Calculated properties

[r2SCAN+rVV10//rev-vdW-DF2] SiBr2I* → SiBr2* + I* on Si-terminated TiSi(210) (b < c < a) (remark: the same calculation in rev-vdW-DF2 missed its lab check; no saddle, as the path falls straight to the products): energy of the proposed path's top above the adsorbed reactant = 0.06 eV
[PBEsol + Boltzmann transport with a constant mean free path] hexagonal Nb1 S1 [No. 187], r2SCAN structure (remark: not checked against measurements): transverse orbital magnetoresistance Δρ/ρ (averaged over three axes, with field times mean free path at 100 T nm) = 0.40 %, transverse orbital magnetoresistance Δρ/ρ (averaged over three axes, with field times mean free path at 1000 T nm) = 18 %, longitudinal orbital magnetoresistance Δρ/ρ (averaged over three axes, with field times mean free path at 100 T nm) = 0.21 %, longitudinal orbital magnetoresistance Δρ/ρ (averaged over three axes, with field times mean free path at 1000 T nm) = 11 %
[scalar-relativistic r2SCAN] pair of neutral N and Tl atoms in vacuum, lowest electronic state found, relative to the separate atoms (remark: not checked against measurements): interaction energy (0.2 Å apart) = 8916.8 eV, interaction energy (0.25 Å apart) = 5541.7 eV, interaction energy (0.3 Å apart) = 3609.1 eV, interaction energy (0.35 Å apart) = 2431.6 eV, interaction energy (0.4 Å apart) = 1701.3 eV, interaction energy (0.45 Å apart) = 1227.3 eV
[ωB97M-V without VV10//ωB97X-D3(BJ)] gaseous PEt, name: ethylphosphorus: dipole moment = 1.46 D
[PBEsol on HSE06 geometries] wurtzite ZnO, Sb on the Zn site, charge +2, spin 1/2, about C3v symmetry, nucleus: Zn with 4 O at 1.93 to 2.09 Å, 3.35 Å from the atom with the most spin, mean of 3 alike (remark: this charge is never the stable one; the isotropic part lacks core polarization): isotropic ⁶⁷Zn hyperfine coupling a = 1.02 MHz, axial ⁶⁷Zn hyperfine coupling b (A∥ = a + 2b) = 0.37 MHz
[B2GP-PLYP-D3(BJ)//ωB97X-D3(BJ)] gaseous Rh(NMe2), name: (dimethylamido)rhodium (remark: not checked against measurements): vertical ionization energy = 6.82 eV, vertical electron affinity = 0.51 eV, adiabatic electron affinity = 0.58 eV, anion vertical detachment energy = 0.71 eV
[rev-vdW-DF2] a 5-atom Mo cluster on bare MgO(100), lowest form found, unreacted with the surface (remark: the same calculation in r2SCAN+rVV10 missed its lab check; the program warned about an electronic state): binding energy per atom against isolated adatoms (positive if bound) = 3.28 eV, energy to detach one atom as an isolated adatom = 4.14 eV, energy per atom relative to the bulk metal = 2.88 eV, binding energy per atom against free atoms (positive if bound) = 3.88 eV, energy to split into adsorbed clusters of 3 and 2 atoms = 4.12 eV
[HSE06 on r2SCAN geometries] amorphous In-Ga-Zn oxide (In:Ga:Zn = 1:3:6), O atom (bonded to 1 In, 1 Ga and 1 Zn; to 1 In, 1 Ga and 2 Zn without the defect; 3.04 Å from the defect) at an O vacancy holding two H (charge +2; as one H on metal and a hydroxyl; the missing O was bonded to 1 In, 1 Ga and 1 Zn; nearest metals Ga at 2.1 Å, Zn at 2.5 Å, In at 2.7 Å, Zn at 3.3 Å and Ga at 3.5 Å) (remark: such values missed their lab check; a learned potential made the glass): quadrupole coupling C_Q of ¹⁷O = 4.42 MHz